| formula | symmetry | case | theory | work function [eV] |
|---|---|---|---|---|
| Cu6GaGe | P4/mmm | (111) face | r2SCAN | 4.6 |